Calculated properties

Q: What does HISS give for Si on As's site next to a vacancy of Ga in zinc-blende GaAs (F-43m) (net spin 0 μB at charge -2 and 1 μB at charge -3) (remark: the pair isn't bound at some charges; such barriers missed their lab check, and real ones can be far lower)?
A: The Marcus barrier for electron capture in charge state -2 is 0.04 eV.

Q: What does r2SCAN on an unrelaxed geometry taken from a crystal give for gaseous Ti(C15H39N4Si3)(NHtBu) (C15H39N4Si3 has SMILES C[Si](C)(C)[N-]CCN(CC[N-][Si](C)(C)C)CC[N-][Si](C)(C)C) (from the crystal with space group Cc, 2 formula units per primitive cell, hypothetical packing copied from the Zr analogue, an ordered model of a disordered crystal)?
A: The S = 1 − S = 0 energy difference is 199 kJ mol⁻¹.

Task: estimate the r2SCAN+rVV10 result for cobalt (0001) surface, bare before adsorption, with 9.5 × 10¹⁴ H atoms/cm² adsorbed (lateral cell area of 0.63 nm²).
Answer: number of cleaved back bonds in the supercell 0

Task: estimate the r2SCAN+rVV10 result for AsH3 adsorbed on hydroxylated hexagonal La2O3(0001), with 10.0 OH per nm² (coverage 0.83 per nm², intact) (remark: one of several forms of this termination; the surface is metastable, as it has a lower form; a bond of the surface opens).
Answer: min. d(As–La), adsorbate As to surface La 3.46 angstrom and largest change in arsenic-hydrogen bond length on adsorption 0.007 angstrom

Q: What does HSE06 give for Al on Ge's site next to Hf on Ge's site in alpha-quartz GeO2 (P3121) (charge 0, spin 1/2, about C1 symmetry, nucleus: Hf with 4 O at 1.91 to 2.03 Å, part of the defect, 2.03 Å from the atom with the most spin) (remark: HSE06, which gave the structure, may spread the hole too far; the isotropic part lacks core polarization)?
A: The ¹⁷⁷Hf A-tensor eigenvalue of smallest magnitude is -14.2 MHz, the intermediate-magnitude principal value of the ¹⁷⁷Hf hyperfine tensor is -27.0 MHz and the ¹⁷⁷Hf principal hyperfine coupling constant (largest in magnitude) is -28.1 MHz.

Q: What does HSE06 + one-dimensional multiphonon theory give for a Fe<sub>i</sub> center in monoclinic hafnia (P2<sub>1</sub>/c) (net magnetization 4 μB (q = +2), 3 μB (q = +1)) (remark: other routes probably dominate; depends on where the coupling is taken; such values missed their lab check badly, and real capture can be far faster)?
A: The σ<sub>n</sub> (direct multiphonon, 300 K, q = +2) is 3.3e-22 cm², the σ<sub>n</sub> (direct multiphonon, 150 K, q = +2) is 1.3e-22 cm², the σ<sub>n</sub> (direct multiphonon, 450 K, q = +2) is 1.3e-21 cm², the electron trapping coefficient at 300 K via direct multiphonon emission, trap charge state +2 prior to capture is 3.1e-15 cm³/s and the E<sub>σ</sub> for electron capture near 300 K, initial charge state q = +2 is 0.07 eV.

Q: What does RPBE//rev-vdW-DF2 give for BH<sub>3</sub>(a) → BH<sub>2</sub>(a) + H(a) on Ir(111) precovered with 1.9 hexafluoroacetylacetonato ligands/nm² (1.61 nm² cell, hfac: hexafluoroacetylacetonate) (remark: not checked against measurements)?
A: The ΔE<sub>rxn</sub> (species adsorbed separately) is 0.07 eV.

Q: What does LAK ΔSCF on r2SCAN geometries give for an O atom (neighbours Ga at 1.84 Å (which has 4 O), In at 2.09 Å (4 O), In at 2.15 Å (6 O); 3.58 Å from the defect) at an O vacancy holding one H (charge -1; as H on metal; the missing O was bonded to 4 In; nearest metals In at 2.0 Å, In at 2.1 Å, In at 2.3 Å, In at 2.4 Å and In at 3.8 Å) in amorphous indium gallium oxide with an atomic In:Ga ratio of 1:1 (remark: not checked against measurements; a learned potential made the glass; it may ionize in a larger cell; metals trap two of the electrons, and in HSE06 such forms are almost never as stable as charge +1; without the cell's charged background, about 0.2 eV higher per unit of positive charge)?
A: The O 1s binding energy relative to the average for oxygen in the defect-free film is 0.10 eV.

Task: estimate the r2SCAN result for Mn migration by the vacancy mechanism in V2N (P-31m) (on V's site, paired with a vacancy of V) (remark: not checked against measurements).
Answer: E<sub>b</sub>(solute–vacancy), with E<sub>b</sub> > 0 for attraction 0.21 eV

Q: What does r2SCAN with a full core hole give for an O atom (of a hydroxyl; neighbours In at 2.26 Å (which has 6 O), In at 2.32 Å (6 O); H at 0.973 Å; 0.97 Å from the defect) at interstitial H (charge +1; as a hydroxyl; nearest metals In at 2.5 Å, Ga at 2.6 Å, In at 2.6 Å, Ga at 2.8 Å and In at 2.8 Å) in amorphous indium gallium oxide with an atomic In:Ga ratio of 2:1 (remark: such values missed their lab check; a learned potential made the glass)?
A: The E<sub>onset</sub>(with defect) − E<sub>onset</sub>(without defect) for the same atom's O K-edge absorption is 1.54 eV and the ΔE<sub>centroid</sub> (O K-edge XAS, relative to the same atom without the defect) is 0.84 eV.

Q: What does LAK with a full core hole on r2SCAN geometries give for an O atom (neighbours Zn at 2.02 Å (which has 4 O), In at 2.04 Å (4 O), Zn at 2.13 Å (4 O), In at 2.23 Å (6 O); 2.51 Å from the defect) at an O vacancy (charge +2; the missing O was bonded to 2 In and 2 Zn; nearest metals In at 2.1 Å, Zn at 2.2 Å, In at 2.6 Å, Zn at 2.8 Å and In at 3.4 Å) in amorphous In-Ga-Zn oxide (In:Ga:Zn = 5:1:3) (remark: such values missed their lab check; a learned potential made the glass)?
A: The E<sub>onset</sub>(with defect) − E<sub>onset</sub>(without defect) for the same atom's O K-edge absorption is -1.02 eV and the ΔE<sub>centroid</sub> (O K-edge XAS, relative to the same atom without the defect) is -0.34 eV.

Q: What does r2SCAN-D4/SMD//B3LYP-D4 give for the reaction in water from reactants SiF<sub>3</sub>(CH<sub>2</sub>SiH<sub>3</sub>) and H<sub>3</sub>PO<sub>4</sub> to products SiH<sub>3</sub>(CH<sub>3</sub>) and SiF<sub>3</sub>(OP(O)(OH)<sub>2</sub>) (undissociated solutes at 1 mol L⁻¹ in pure water, no explicit solvent molecules) (remark: checked against only a few measurements)?
A: The ΔG of reaction (25 °C) is -61.7 kJ mol⁻¹.